First-principles data

Q: What does optB88-vdW//rev-vdW-DF2 give for the elementary step *Al(CH3CH(CH2)CH3) + *H → *Al + *CH3CH(CH3)CH3 on the Al/Ru termination of RuAl(110) (remark: the same calculation in rev-vdW-DF2 missed its lab check)?
A: The activation barrier from the separately adsorbed reactants is 1.74 eV.

Task: estimate the DFT (r2SCAN) result for an In atom (with a share of the trapped electrons; neighbours O at 2.10, 2.22, 2.24, 2.37 and 2.45 Å; nearest metal In at 2.82 Å; 2.13 Å from the defect) at an O vacancy holding one H (charge -1; as H on metal; the missing O was bonded to 2 In and 2 Zn; nearest metals In at 1.7 Å, In at 2.1 Å, Zn at 2.3 Å, Zn at 2.3 Å and In at 3.2 Å) in amorphous In-Ga-Zn-O (In:Ga:Zn = 4:2:3) (remark: a learned potential made the glass; metals trap two of the electrons, and in HSE06 such forms are almost never as stable as charge +1).
Answer: gain of s electrons in the atom's sphere (relative to the same atom without the defect) 0.09

Q: What does r2SCAN with HSE06 band edges give for Ru on Si's site in ZrSiO4 [I41/amd] (remark: such peaks were too low in GaN)?
A: The emission peak if radiative (electron capture at charge +1) is 2.98 eV.

Q: What does r2SCAN+rVV10 give for a B monomer on bare TaC(100) (remark: this method missed its lab check on barriers)?
A: The hopping diffusion barrier in the easiest direction is 0.350 eV.

Q: What does RPBE on r2SCAN geometries give for Fe on the Al site (FeAl) in Ti2AlN [#194] (remark: not checked against measurements)?
A: The solution energy (against bulk Fe and bulk Al) is 1.21 eV.

Q: What does DFT (PBEsol) give for the band of the bend of OH bonded to two Hf (the higher in wavenumber of 2 such; 2 modes per cell) at the reacting site before the step O-H* + ZrCl4 → O-ZrCl3* + HCl on hydroxylated m-HfO2(-111) surface (OH coverage: 2.3 nm⁻² terminal, 2.3 nm⁻² bridging) (cell area 1.3 nm²) (remark: such values missed their lab check in r2SCAN+rVV10)?
A: The harmonic wavenumber (intensity-weighted mean) is 1138 cm-1.

Q: What does DFT (PBEsol) give for anatase TiO2 co-doped with 1 Al and 1 V on Ti sites per 16 formula units (most stable configuration found, fully relaxed, Pm symmetry, ideal anatase axes, a ≤ b) (remark: not checked against measurements; the cell is polar, so this may be a frozen ferroelectric's response; includes local shifts around the defects)?
A: The ionic polarization from formal charges is 3.2 μC/cm².

Q: What does r2SCAN molecular dynamics give for the recoil ejection of MoN from the surface of N/Mo(110) at a coverage of 7.2 atoms/nm² (outward-normal kick to the whole MoN group incl. shared ligands, 10 Mo-Mo, 1 Mo-N and 2 N-Mo bonds to the surface, Mo 1.01 Å below the highest atom, 0.84 nm² cell, 0 K, single trajectory at 16.71 eV recoil, departing fragment = kicked atoms plus ligands still attached, minus any that broke away)?
A: The kinetic energy of the departing fragment along the normal (at 9.68 fs) is 14.91 eV, the kinetic energy of the departing fragment along the normal (at 20.18 fs) is 11.96 eV, the kinetic energy of the departing fragment along the normal (at 31.38 fs) is 9.58 eV, the kinetic energy of the departing fragment along the normal (at 45.46 fs) is 7.05 eV, the kinetic energy of the departing fragment along the normal (at 60.74 fs) is 5.19 eV and the kinetic energy of the departing fragment along the normal (at 76.95 fs) is 6.60 eV.

Task: estimate the transition-state theory on r2SCAN+rVV10 result for the etch step Cl2(g) → Cl (on its neighbour Ge) + Cl (on the site's own Ge), with the surface's Ge-Ge (the named bond) parted (the first reaction of Cl2 near the Ge-Ge back bond of (*Ge)2GeF2; once the site has reacted with 1 F2) on Ge(111) covered by 1 ML F (one per top Ge atom) (1.25 nm² surface cell) (remark: this method missed its lab check on barriers; an adsorbed atom starts beneath the surface; another bond may react more easily).
Answer: log10 of the rate of crossing the barrier in s⁻¹ (from the gas at 1 Torr, per free site, 25 °C) -5.2, log10 of the rate of crossing the barrier in s⁻¹ (from the gas at 1 Torr, per free site, 250 °C) -1.9, log10 of the rate of crossing the barrier in s⁻¹ (from the gas at 1 Torr, per free site, 600 °C) 0.0, log10 of the rate constant of crossing the barrier in s⁻¹ (from the adsorbed state, 25 °C) 1.0, log10 of the rate constant of crossing the barrier in s⁻¹ (from the adsorbed state, 250 °C) 5.8 and log10 of the rate constant of crossing the barrier in s⁻¹ (from the adsorbed state, 600 °C) 8.3

Task: estimate the DFT (LDA) result for Gd–Ti co-doped polar o-phase Hf0.5Zr0.5O2 (Pca2_1) with Gd on 6.25% and Ti on 3.12% of cation sites, compensated by vacancies on 1.56% of O sites (at zero stress, single quasirandom Zr15Hf14Gd2TiO63 supercell without domain walls, tensor axes: 1 long axis, 3 along P (P = 0 in fluorite)) (remark: not checked against measurements).
Answer: elastic constant C11 386 GPa, elastic constant C22 392 GPa, elastic constant C33 387 GPa, elastic constant C23 139 GPa, elastic constant C13 133 GPa and elastic constant C12 163 GPa

Task: estimate the r2SCAN on HSE06 geometries result for Al on Hf's site next to W on Hf's site in HfZrO4 [Pc] (polar orthorhombic phase, Hf and Zr in alternate (001) planes, charge -1, spin 1, about C1 symmetry, nucleus: Zr with 7 O at 2.09 to 2.29 Å, 3.38 Å from the atom with the most spin) (remark: hardly checked against measurements for such a metal; the isotropic part lacks core polarization; in a test radical the isotropic part was over 25% off the all-electron value).
Answer: axial ⁹¹Zr hyperfine coupling b (A∥ = a + 2b) -0.51 MHz

Task: estimate the DFT (r2SCAN) result for a Li interstitial defect paired with B on the Ga site (Li_i–B_Ga) in hexagonal GaN (in the q = +1 charge state).
Answer: Bader charge of N (one atom 1.5 Å from the defect's centre) -1.73 e, Bader charge of N (mean over 2 atoms 1.7 Å from the defect's centre) -1.74 e, Bader charge of Ga (mean over 2 atoms 2.6 Å from the defect's centre) 1.56 e, Bader charge of N (one atom 2.6 Å from the defect's centre) -1.78 e, Bader charge of Ga (mean over 2 atoms 2.7 Å from the defect's centre) 1.57 e and Bader charge of N (mean over 2 atoms 2.8 Å from the defect's centre) -1.65 e